Simulation summary

formula	space group	case	method	remark	result
zinc-blende SiGe	-	Mn substituting for Si, an ordered alloy, charge 0, spin 3/2, about C3v symmetry, nucleus: Ge with 3 Si at 2.37 to 2.40 Å and 1 Mn at 2.51 Å, 2.51 Å from the atom with the most spin, mean of 3 alike	DD-PBE0 on HSE06 geometries	may be spin-contaminated; sensitive to the k-mesh; the isotropic part lacks core polarization	isotropic ⁷³Ge hyperfine constant 11.9 MHz; ⁷³Ge anisotropic hf coupling A_aniso (A∥ = A_iso + 2A_aniso) 2.96 MHz
clean GaP(001) (2×4) surface reconstructed with mixed dimers	-	reaction H2O(g) → OH* + H* (dissociative adsorption; OH goes to the Ga atom and H to the P atom) at the two atoms of one dimer (bare Ga and bare P), 2.36 nm² supercell	rev-vdW-DF2//r2SCAN+rVV10	not checked against measurements	adsorption energy E_ads of the reactant (negative = exothermic) -0.47 eV; energy of reaction from isolated reactants to product -0.68 eV
polar orthorhombic (Pca21) HfO2 with Y on 6.25% of the cation sites and compensating vacancies on 1.56% of the O sites	-	(001) film at +1% biaxial strain, one quasi-random Hf30Y2O63 cell, lowest unconstrained path found for polarization reversal in 32 formula units	r2SCAN meta-GGA	not checked against measurements; the path passes a structure below both polar states	energy barrier for polarization reversal 16.7 meV per formula unit
C_i near the SiO2/4H-SiC(11-20) interface	-	1.3 Å into the amorphous SiO2 from interface 2, bonded to 1 C + 1 H + 1 O + 1 Si at charge +2, bonded to 1 O + 2 Si at charge -2	HSE06 hybrid DFT	one site in one model; the defect moves or rebonds away from this site; this method missed its lab check	isotropic C-13 hyperfine coupling of the atom with the most spin at charge state +1 23.0 MHz
gallium nitride	-	Cd–Ga defect pair (Cd(Ga)–Ga(i)), charge +1, spin 1/2, about Cs symmetry, nucleus: N with 5 Ga at 2.00 to 2.17 Å, 2.02 Å from the atom with the most spin, mean of 2 alike	DD-PBE0 on HSE06 geometries	this charge is never the stable one	a_iso(¹⁴N) 34.9 MHz; ¹⁴N anisotropic hyperfine constant b (A∥ = a + 2b) 2.78 MHz; quadrupolar coupling constant CQ for nitrogen-14 0.70 MHz; ∫(ρ↑ − ρ↓) dV over the atom's Voronoi cell 0.061 electrons
initially clean anatase TiO2(001) after adsorption of 5.5 HF/nm²	-	1.28 nm² surface cell	r2SCAN+rVV10	a rebuilt layer, which a real surface needn't reach; from a provisional projection; the starting surface has a lower form	average F–Ti ICOHP of added F bonded to 1 Ti -5.16 eV; mean ICOBI per F–Ti bond, added F with 1 Ti neighbors 0.72
(0001)-oriented α-Al2O3 with its surface hydroxylated to 15.3 bridging OH per nm²	-	C atom (in a molecule with no bond to the surface; bonded to 2 O and C) of intact adsorbed tBuCOOH, adsorbate coverage of 0.73 per nm²	r2SCAN ΔSCF on r2SCAN+rVV10 geometries	not checked against measurements; less sure, as electrons probably drifted into a level that the hole pulls down	core-level C 1s binding-energy shift (relative to C bonded to 2 O and C in gaseous tBuCOOH) -1.47 eV; final-state (screening) part of the C 1s shift (relative to C bonded to 2 O and C in gaseous tBuCOOH) -1.10 eV
molybdenum	No. 229	Ru-S complex formed by replacing two Mo atoms with one Ru and one S, supercell of 108 sites, pair distance 3.27 Å, ideal sites 3.15 Å apart, 4 shared host neighbours	RPBE on rescaled r2SCAN geometries	the same calculation in r2SCAN missed its lab check on indium's pairs in Cu and Ag	binding energy (positive for attraction) 0.306 eV
bare Ir(111)	-	ordered monolayer of the phosphonic acid C6H7O3P (R-PO(OH)2 → RPO3H* + ½ H2, R = phenyl), 5.24 molecules per nm², 2 per cell	optB88-vdW on rev-vdW-DF2 geometries	not checked against measurements; a thicker slab probably binds a little more strongly	per-molecule reaction energy ΔEr (from the uncoated surface and gaseous reactant, ΔEr < 0 favorable) -1.75 eV
bixbyite indium oxide	No. 206	Zn substituting for In, In(C2) site, charge 0, 1 unpaired electron	HSE06 (partly with r2SCAN force constants) + T-matrix	not checked against measurements; leaves out scattering by the defect's spin or reorientation; the change in the bonds probably reaches beyond the atoms calculated	lowest resonance frequency in phonon scattering from the phase shifts, including broad resonances 3.0 THz
adsorbate-free Pt(111)	-	reaction AlMe2(OiPr) → AlMe(OiPr)* + Me* (dissociative adsorption), 1.07 nm² surface cell	r2SCAN+rVV10	its electronic state is in doubt; the saddle covers only a later part of the step	ZPE correction to the activation barrier, measured from an intermediate -0.01 eV; ZPE correction to the apparent activation barrier, measured from the separated reactants 0.03 eV
C diffusion along the Ir(111)/Si-terminated 3C-SiC(111) coincidence interface	-	4:3 supercell match, relative rotation 30°, with the strain (1.9% and 1.9%) applied to SiC	r2SCAN meta-GGA	this method missed its lab check; an idealized interface	relative stability of substitutional C (energy above the lowest-energy C state there) 0.95 eV; ΔE(C_i) relative to the most stable C state there 0.00 eV
α-cristobalite SiO2(101) slab with 4.9 single Si–OH groups per square nanometer of surface	-	reaction Zr-O-H* + Ti(OMe)4 → Zr-O-Ti(OMe)3* + MeOH (next cycle's ligand exchange; following O-H* + ZrCl4 → O-ZrCl3* + HCl and then O-ZrCl3* + H2O → O-ZrCl2(OH)* + HCl and then O-ZrCl2(OH)* + H2O → O-ZrCl(OH)2* + HCl and then O-ZrCl(OH)2* + H2O → O-Zr(OH)3* + HCl; the grafted Zr is bonded to one O and one OH of the surface), 1.63 nm² supercell	r2SCAN+rVV10	-	TS bond length of the new H-O bond 1.20 Å; TS bond length of the new Ti-O bond 1.99 Å; TS bond length of the scissile O-H bond 1.22 Å; TS bond length of the scissile Ti-O bond 2.02 Å; imaginary wavenumber of the transition state (lower limit) 1047 cm-1
abstraction SiCl(CH3)3(g) + SiCl3(g) → Si(CH3)3(g) + SiCl4(g)	-	-	ωB97M-V//ωB97X-D3(BJ)	this method missed its lab check on activation energies	enthalpy of the doublet transition state relative to the separated reactants at 298 K 88.6 kJ mol⁻¹
GaN:Zn,Ti (8.33 and 8.33 cat%, respectively), layered hexagonal structure with the layers fixed flat	-	+2% biaxial strain relative to the wurtzite phase's (0001) plane, one Ga40Zn4Ti4N48 SQS cell	DFT (PBEsol)	not checked against measurements	total energy relative to the wurtzite-structure film 350.3 meV per formula unit
amorphous Ga-Zn-O with Ga:Zn = 1:2	-	O atom (bonded to 2 Ga and 1 Zn at 1.82 to 2.00 Å), no defects, quench #3	HSE06 on r2SCAN geometries	such values missed their lab check; a learned potential made the glass	¹⁷O NMR quadrupolar coupling parameter C_Q 5.98 MHz
gaseous CoH(iPr-amd)⁻	-	triplet, anion of: (N,N'-diisopropylacetamidinato)hydridocobalt	ωB97X-D3(BJ)	-	zero point energy (ZPE) 6.761 eV
β-Si3N4(0001) with NH2 and NH coverages of 6.0 and 6.0 nm⁻²	-	band of the Si-N stretch of NH2 bonded to Si (mixed with the motion of the slab's own bonds; 7 modes per cell) at the reacting site before the step N-H* + HfI4 → N-HfI3* + HI, cell area 1.5 nm²	rev-vdW-DF2	such values missed their lab check in r2SCAN+rVV10	harmonic band position averaged over modes with intensities as weights 809 cm-1
gas-phase protolysis WHCp2(OH) + H2O → WCp2(OH)2 + H2	-	-	transition-state theory with Eckart tunneling on ωB97M-V//ωB97X-D3(BJ)	this method missed its lab check on rates	log10 of the fraction of collisions leading to reaction at 100 °C (high-pressure limit) -30.0; log10 of the fraction of collisions leading to reaction at 200 °C (high-pressure limit) -24.4; log10 of the fraction of collisions leading to reaction at 300 °C (high-pressure limit) -20.8; log10 of the fraction of collisions leading to reaction at 400 °C (high-pressure limit) -18.3
monoclinic ZrO2	P21/c	Al on Zr's site next to Hf on Zr's site, charge 0, spin 1/2, about C1 symmetry, nucleus: Zr with 7 O at 2.05 to 2.32 Å, 2.32 Å from the atom with the most spin	PBEsol on HSE06 geometries	a lower, rearranged state exists; the isotropic part is numerically unsure by about 3 MHz; the isotropic part lacks core polarization	isotropic ⁹¹Zr HFCC 7.26 MHz
NbSi2	P6222	C40 structure, in shear on (11-20) along [0001], other stresses relaxed	RPBE	not checked against measurements; in r2SCAN an instability sets in before the peak	engineering shear strain at peak shear stress 21 %
gamma-indium monoselenide	No. 160	B substituting for Se, at the 3a Wyckoff position, CN = 3 (In), d_avg = 2.65 Å, growth conditions most favourable for incorporation, Δμ(B) = 0 eV, Δμ(Se) = -1.31 eV, zero = pure element	r2SCAN+rVV10 with HSE06 band edges	the defect may not keep this charge in a larger cell; not checked against measurements	charge-state +1 formation energy (EF at the VB maximum) 3.45 eV
monoclinic HfO2	P21/c	Ca on Hf's site next to Ta on Hf's site, charge -2, spin 1/2, about C1 symmetry, nucleus: Hf with 7 O at 2.06 to 2.25 Å, 3.43 Å from the atom with the most spin	PBEsol on HSE06 geometries	-	∫(ρ↑ − ρ↓) dV over the atom's Voronoi cell 0.025 electrons
the reaction HfCp2(NH)Cl* → HfCp2(NH)* + Cl* on Hf/N-terminated HfN(100)	-	-	optB88-vdW//rev-vdW-DF2	this method puts whole depositions too far uphill; an adsorbate's ring lies on the surface, and has nearly left its metal	ΔEr (each adsorbed species calculated separately) -0.47 eV